- CaPt2O6 (P-31m): DFT-r2SCAN max. atomic moment 0.31 μB, volume magnetization μ0M 0.20 T, absolute spin polarisation at the Fermi level 99 %, min(E_non-FM) − EFM 11.1 meV per magnetic atom
- CrSbO4 (I41md): r²SCAN+U max. atomic moment 2.41 μB, volume magnetization μ0M 0.00 T, min(E_non-FM) − EFM -9 meV per magnetic atom
- LiCoGa2 (Fm-3m): DFT-r2SCAN (remark: the magnetic order is undecided) max. atomic moment 0.50 μB, volume magnetization μ0M 0.00 T, absolute spin polarisation at the Fermi level 0.0 %, min(E_non-FM) − EFM -3 meV per magnetic atom
- Zr2NbGa2 (P4/mbm): DFT-r2SCAN max. atomic moment 0.67 μB, volume magnetization μ0M 0.00 T, absolute spin polarisation at the Fermi level 0.0 %, min(E_non-FM) − EFM -14 meV per magnetic atom
- Mo2CCl2 (P-3m1): r²SCAN+D4 max. atomic moment 0.78 μB, volume magnetization μ0M 0.00 T, min(E_non-FM) − EFM -57 meV per magnetic atom
- ScZr2In (P4/mmm): DFT-r2SCAN max. atomic moment 0.39 μB, volume magnetization μ0M 0.00 T, absolute spin polarisation at the Fermi level 0.0 %, min(E_non-FM) − EFM -9.4 meV per magnetic atom
- FeIr4Zn3 (Im-3m): DFT-r2SCAN max. atomic moment 3.31 μB, volume magnetization μ0M 0.00 T, absolute spin polarisation at the Fermi level 0.0 %, min(E_non-FM) − EFM -197 meV per magnetic atom
- CoNiP (F-43m): DFT-r2SCAN max. atomic moment 0.75 μB, volume magnetization μ0M 0.00 T, absolute spin polarisation at the Fermi level 0.0 %, min(E_non-FM) − EFM -19 meV per magnetic atom
- Th2FeSi3 (P6/mmm): DFT-r2SCAN max. atomic moment 1.95 μB, volume magnetization μ0M 0.00 T, absolute spin polarisation at the Fermi level 0.0 %, min(E_non-FM) − EFM -70 meV per magnetic atom
- Sc3I5Br (P3m1): r²SCAN+rVV10 (remark: the magnetic order is undecided) max. atomic moment 0.64 μB, volume magnetization μ0M 0.08 T, absolute spin polarisation at the Fermi level 38 %, min(E_non-FM) − EFM 2 meV per magnetic atom
- Li2NiOsH6 (Fm-3m): DFT-r2SCAN max. atomic moment 1.06 μB, volume magnetization μ0M 0.00 T, min(E_non-FM) − EFM -280 meV per magnetic atom
- Ti2Os (P-3m1): r²SCANh max. atomic moment 0.06 μB, volume magnetization μ0M 0.03 T